Simulation summary

GaAl4BP6 (Cm) (+3% uniaxial strain along [010]) was studied in r2SCAN meta-GGA, where its unit-cell parameter a equals 19.43 Å, its cell length b equals 3.850 Å, its c-axis length equals 6.164 Å, its crystal density equals 2.697 g/cm^3, its mean distance to the closest neighbouring atom equals 2.245 Å and its shortest P–X distance (X in the first shell) equals 1.986 Å.